First-principles data

r2SCAN+rVV10 run on a-SiO2 surface with OH coverage of 4.1 nm⁻², etch step (*O)SiF3 + CHF3(g) → *OCHF2 + SiF4(g) (CHF3 breaking the last Si-O back bond; once the site has reacted with 2 HF), at the Si that starts bonded to F at 1.56, F at 1.57, F at 1.57 and O at 1.60 Å, whose 1.60 Å bond breaks, 1.45 nm² cell (remark: not checked against measurements; a better way to the gas may need less; one patch of a glass that a learned potential made; one site of one small amorphous model; the surface is metastable, as it has a lower form) finished: E_des of the gaseous product = 0.39 eV